B3LYP-D4/C-PCM with no outer waters predicts that [CuF3(H2O)]- in aqueous media (square planar, doublet) has a bond length from Cu to F of 1.890 Å and a bond length from Cu to water of 2.047 Å. B3LYP-D4/C-PCM with no outer waters gives the neutral complex [CuF(H2O)2] in water (T-shaped, singlet) a bond length from Cu to F of 1.858 Å, a shortest bond length from Cu to water of 1.955 Å and a longest bond length from Cu to water of 2.493 Å.